Simulation summary

## hexagonal lanthana [P3̄m1, No. 164], Hf replacing La neighboring Zr replacing La, charge +1, spin 1/2, about Cs symmetry, nucleus: La with 7 O at 2.38 to 2.89 Å, 3.49 Å from the atom with the most spin, mean of 2 alike
r2SCAN on HSE06 geometries results
remark: this charge is never the stable one; the isotropic part lacks core polarization
isotropic HFCC for lanthanum-139: 26.0 MHz
b(¹³⁹La) (A∥ = a_iso + 2b): 5.71 MHz